Simulation summary

SrPd2P4 (I4/mmm) by HSE06 (remark: doubtful: it includes the strain energy of another functional's geometry) → energy of formation -0.74 eV per atom
tetragonal LiCd2GaTe4 (lithium cadmium gallium telluride) (#121) by PBEsol → energy of formation -0.48 eV per atom
monoclinic MgAs2P2 (#14) by PET-MAD-S 1.6+D3(BJ) (machine-learned potential) → energy of formation -0.32 eV per atom
rhombohedral intermetallic BaNiGa2 (#166) by HSE06 (remark: doubtful: it includes the strain energy of another functional's geometry) → energy of formation -0.40 eV per atom
rhombohedral Sr2Cu3Ge (strontium copper germanide) (#166) by MACE-MPA-0 (machine-learned potential) → energy of formation -0.10 eV per atom
tetragonal Co2PtPdSi2 (cobalt platinum palladium silicide) (#99) by r2SCAN → energy of formation -0.47 eV per atom
tetragonal intermetallic PdCu2Ag (#123) by LDA → energy of formation -0.03 eV per atom
tetragonal La4Pt3O8 (lanthanum platinum oxide) (#139) by r2SCAN → energy of formation -2.38 eV per atom
Sc4AsSb2Bi (P2/m) by r2SCAN → energy of formation -1.15 eV per atom
Ti2ZnIn (P4/mmm) by LDA → energy of formation -0.24 eV per atom
gallium antimonide-I by HSE06 (remark: doubtful: it includes the strain energy of another functional's geometry) → energy of formation -0.25 eV per atom [experimental value: formation enthalpy -43.9 kJ/mol (298 K)]
Mo2IrNi (P4/mmm) by SCAN (remark: doubtful: it includes the strain energy of another functional's geometry) → energy of formation -0.19 eV per atom
monoclinic MgCd5S4TeSe (#8) by mBEEF → energy of formation -0.81 eV per atom
Ga5N2Sb3 (R3m) by r2SCAN → energy of formation 0.14 eV per atom
cubic Cu2Si (copper silicide) (#225) by RPA@r2SCAN → energy of formation 0.16 eV per atom
orthorhombic LuSc3S3O4 (#38) by HSE06 → energy of formation -2.90 eV per atom